Compound	Space group	System	Method	DOS within ~0.4 eV of EF [states/eV per atom]
Ba3Pt4Sn4	I-43m	Sb substituting for Sn, 25% Sb	HSE06	0.437
Ti2W2AlC3	P-6m2	-	rVV10	0.517
orthorhombic scandium selenide Sc3Se	Pnma	neutral interstitial scandium, simulation box of 32 atoms	r2SCAN+D3(BJ)	0.892
tetragonal intermetallic LaPd4Ag2	I4/mmm	neutral vacancy on the silver sublattice, simulation box of 28 atoms	SOGGA	0.455
ScHfPt	Pnma	Fe substituting for Pt, 1 in 8	r2SCAN+rVV10	0.702
rhombohedral intermetallic Sc2Mn3Al	R-3m	-	HSE06	0.532
CuSbTe	P213	Se substituting for Te, 1 in 8	r²SCAN	0.493
tetragonal intermetallic Rh2In2Sn	P4/mbm	silicon at the tin position, 1/6 substitution	GGA-PBEsol	0.448